Calculated properties

## orthorhombic xenon (Xe) in Fmmm, orthorhombic
r2SCAN+D3(BJ) results
strong-absorption onset (α = 10 μm⁻¹): 7.625 eV
reflectance at 589 nm: 4.043 %
real refractive index (589 nm): 1.503
k (589 nm): 0.000
real refractive index (193 nm): 1.733
k (193 nm): 0.000
observed: Xe (solid, Fm-3m): refractive index 1.49 (40 K)

## Fe2PtPdNi4 in P4/mmm
EAM (force field) results
polycrystalline shear modulus in the Voigt-Reuss-Hill approximation: 56.17 GPa
Young's modulus (Voigt–Reuss–Hill average): 151.2 GPa
elastic constant C11: 202.8 GPa
elastic constant C12: 149.8 GPa
elastic constant C13: 143.2 GPa
elastic constant C33: 193.5 GPa